Calculated properties

Compound & Symmetry & System & Functional & Remark & Result \\
\hline
Pd12CuSn3 & P4/mmm, #123 & Bi_Sn defect (site 1 of 2), 1-in-6 replacement & DFT (PBEsol) & - & density of states within about 0.4 eV of the Fermi level 0.689 states/eV per atom \\
(100) Ag2GeS2Te surface & Imm2, #44 & d_slab = 4.1 Å & SG4 & doubtful: it includes the strain energy of another functional's geometry & surface energy 0.2 J/m² \\
PdNi4 & C2/m, #12 & - & SevenNet-l3i5 (machine-learned potential) & - & shear modulus (Hill average) 59.77 GPa; Young's modulus (Hill average) 162.3 GPa; Poisson's ratio (Hill average) 0.358; longitudinal speed of sound in a polycrystal 5.324 km/s; transverse speed of sound in a polycrystal 2.504 km/s; elastic Debye temperature 367.6 K \\
Mo3Cr13 & Amm2, #38 & - & r2SCAN+rVV10 & - & density of states within about 0.4 eV of the Fermi level 0.718 states/eV per atom \\
Sn5Ge8Si & Cm, #8 & In_Sn defect (site 2 of 5), 1-in-15 replacement & DFT-LDA & - & computed gap between filled and empty levels 0.000 eV \\
Hg6SSe5 & C2, #5 & Sb_Se defect (site 2 of 3), 1-in-15 replacement & vdW-DF2 & doubtful: it includes the strain energy of another functional's geometry & substitution energy 1.0 eV \\
V3GaC & Cmcm, #63 & - & r2SCAN meta-GGA & - & lattice constant a 2.975 Å; lattice constant b 10.17 Å; lattice constant c 7.943 Å; density 6.481 g/cm³; mean distance to the nearest neighbour 2.123 Å; mean distance from C to its 6 nearest neighbours 2.014 Å \\
V3CoNi2Si3 & P3m1, #156 & Ga_Si defect (site 2 of 3), 1-in-12 replacement & MACE-MPA-0 (machine-learned potential) & - & substitution energy 0.6 eV \\
CoCuPt2NiAl5 & Amm2, #38 & - & DFT-LDA & - & magnetic moment 0.0 μB per atom \\
(100) W2NiP3 surface & C2/m, #12 & d_slab = 18.2 Å & r2SCAN meta-GGA & - & work function 4.6 eV \\
BaVSnF6 & P1 & neutral F vacancy (site 5 of 6), 27-atom cell, from the pure elements & DFT (PBEsol) & - & formation energy 4.4 eV \\
ordered BaCaZn0.5Cd0.5 & Pm, #6 & - & HSE06 hybrid DFT & - & computed band gap 0.0 eV \\
Sn2GeSi9 & P1, #1 & P_Sn defect (next to 2 Ge and 2 Si), 1-in-4 replacement & r2SCAN meta-GGA & doubtful & substitution energy 0.0 eV \\
Li5PbNb2O8 & P2, #3 & near configuration & SevenNet-0 (machine-learned potential) & doubtful: a label or description may not fit the structure that was computed & interaction energy of the pair (negative for attraction) -0.739 eV \\
AuCu5 & P-62m & neutral Cu vacancy (next to 3 Au and 9 Cu), 36-atom cell & N12 & - & density of states within about 0.4 eV of the Fermi level 0.285 states/eV per atom \\
ordered InSe0.75S0.25 & Imm2, #44 & neutral S_Se defect (site 1 of 3), 32-atom supercell, referenced to the pure elements & r2SCAN+rVV10 & - & formation energy -0.2 eV \\
ordered Hf0.5Zr0.25Ti0.25PdGe2 & I4mm, #107 & - & r2SCAN meta-GGA & - & formation energy -0.5 eV per atom \\
Hg3SeTe2 & P3m1, #156 & neutral v_Te defect (site 1 of 4), 36-atom supercell, referenced to the pure elements & r2SCAN meta-GGA & doubtful: the cell, or its vacuum, may be too small for this result & formation energy 1.2 eV \\
(0001) NiGeO3 surface & R-3, #148 & d_slab = 4.5 Å & vdW-DF-cx & - & magnetic moment 0.4 μB per atom \\
AgIn3 & Pm-3m, #221 & neutral v_In defect (10-fold site), In-rich case, periodic cell with 24 atoms & r2SCAN meta-GGA & doubtful & formation energy 0.3 eV \\
CdCl2-type CoCl2 & R-3m & sheet, 3 layers & mTASK & - & largest spin moment on one atom 2.747 μB \\
Y3Ni2Zn & P4/mmm & neutral H interstitial, 24-atom cell & OFR2 & - & density of states within about 0.4 eV of the Fermi level 0.656 states/eV per atom \\
Ga6NP4As & R3, #146 & - & PET-OMAD-S (machine-learned potential) & - & shear modulus (Hill average) 48.09 GPa; Young's modulus (Hill average) 121.4 GPa; elastic constant C11 154.3 GPa; elastic constant C12 60.52 GPa; elastic constant C13 37.97 GPa; elastic constant C33 183.5 GPa \\
(100) K2HOBr surface & P21/m, #11 & d_slab = 19.0 Å & HISS+SOC & - & electron affinity 0.7 eV \\